Simulation summary

When an interstitial Cl atom in molybdenum mononitride (space group Pnma) (another low site, Cl takes a site of N and pushes that atom out, Cl next to 6 Mo and 8 N, host N displaced off the lattice sites, 0.10 Å from the nearest ideal N site) is calculated with DFT (r2SCAN), the vibrational energy ħω of Cl in the fixed host (lowest of three modes) is 41 meV, the vibrational energy ħω of Cl in the fixed host (middle of three modes) is 48 meV and the vibrational energy ħω of Cl in the fixed host (highest of three modes) is 49 meV. We ran DFT (r2SCAN) on a substitutional chlorine impurity (Cl_O) in amorphous In-Ga-Zn-O of composition In:Ga:Zn = 2:3:1 (at an O site originally bonded to Ga at 1.84 Å, Ga at 1.85 Å, In at 2.16 Å) (remark: a learned potential made the glass; not checked against measurements; one site in one model) and found that its Fermi level, counted upwards from the conduction band minimum, at which the ion takes two electrons and parts into a neutral O vacancy and a distant ion (charge +1) is 0.21 eV. When a Hf-for-Si substitution next to a Mg-for-Si substitution in low quartz (silica) (charge -1, spin 1/2, about C1 symmetry, nucleus: Si with 4 O at 1.58 to 1.64 Å, 3.32 Å from the atom with the most spin) is calculated with hybrid DFT (HSE06) (remark: HSE06, which gave the structure, may spread the hole too far; the isotropic part lacks core polarization), the isotropic ²⁹Si hyperfine coupling a is 8.82 MHz and the axial ²⁹Si hyperfine coupling b (A∥ = a + 2b) is -0.79 MHz. When BAs (F-43m) with S on 6.25% of the As sites (2.3×10²¹ cm⁻³) (periodic array of neutral dopants, at the undoped r2SCAN lattice) is calculated with DFT (r2SCAN) (remark: the same calculation in HSE06 missed its lab check), the change from spin-orbit coupling in the optical effective mass (undoped host with as many electrons in rigid bands) is 0.0 %. When the aqueous oxidation of the Si-Ge bond of Si(OH)2-Ge on an edge of a ten-atom cage cut from silicon and capped with H, as on a (100) face, with Si elsewhere (a cluster model of SiGe) by H2O2 (3 further explicit waters, etchant at 1 mol/L, multistep oxidation) is calculated with PBE0-D3(BJ)/SMD//B3LYP-D4 (remark: this method missed its lab check; the change with temperature is unreliable; ωB97M-V's barriers for Ge and SiGe are far above those from measured etch rates), the log10 of the Eyring rate per bond in s⁻¹ (80 °C, 1 mol/L of etchant) is 1.0. We ran HSE06 at r²SCAN's lattice on a N antisite on the Ga site in α-gallium nitride (charge +3, Cs symmetry) and found that its bond length N-N (the shortest at the defect) is 1.293 Å. When an O-for-As substitution next to a Si-for-Ga substitution in zincblende gallium arsenide (space group F-43m) (charge +1, spin 1/2, about C1 symmetry, nucleus: Ga with 4 As at 2.45 to 2.47 Å, 4.09 Å from the atom with the most spin) is calculated with hybrid DFT (HSE06) (remark: this charge is never the stable one), the net spin on the atom (in its Voronoi cell) is 0.021 electrons, the net s spin on the atom (in its PAW sphere) is 0.007 electrons, the net p spin on the atom (in its PAW sphere) is 0.009 electrons and the net d spin on the atom (in its PAW sphere) is 0.002 electrons. When an O atom (bonded to 3 In and 1 Zn; 3.91 Å from the defect) at an O vacancy holding one H (charge -1; as H on metal; the missing O was bonded to 3 In and 1 Zn; nearest metals In at 2.0 Å, Zn at 2.2 Å, In at 2.3 Å, In at 2.3 Å and Ga at 3.0 Å) in In-Ga-Zn oxide (amorphous, 3:1:1 metal atomic ratio) is calculated with LAK on r²SCAN geometries (remark: such values missed their lab check; a learned potential made the glass; it may ionize in a larger cell; metals trap two of the electrons, and in HSE06 such forms are almost never as stable as charge +1; includes a lasting rearrangement of the glass), the quadrupole coupling C_Q of ¹⁷O is -0.77 MHz.